DFT results

formula, space group, case, theory, remark, energy of formation [eV]
Ti6PdIn, Pm-3, "neutral Ti-on-Pd antisite, 32-atom cell, from the pure elements", DFT-HSE06, doubtful: it includes the strain energy of another functional's geometry, 2.71
ordered Ga0.5Al0.5As0.25Sb0.75, "Cm, No. 8", "neutral arsenic on the antimony site (site 5 of 6), relative to the pure elements, supercell of 48 atoms", DFT-r2SCAN, -, -0.39